DFT results

According to r2SCAN, Sc2RuPd (space group P4/mmm) has an electron-phonon resistivity at 300 K of 5.8 μΩ-cm.

At the LDA level, calcium indium oxide (CaIn2O4) (space group P21/m) (remark: doubtful: it includes the strain energy of another functional's geometry) shows an E_form of -2.27 eV per atom.